DFT results

| formula | case | functional | remark | solute segregation energy, referenced to a substitutional site in bulk Cu (negative values favour segregation) [eV] |
|---|---|---|---|---|
| silver at the Σ9 (114)[11̄0] symmetric tilt grain boundary in fcc copper | substituting for Cu 3.2 Å from the boundary plane, one solute atom per 1.08 nm² | r2SCAN meta-GGA | this method missed its lab check | 0.01 |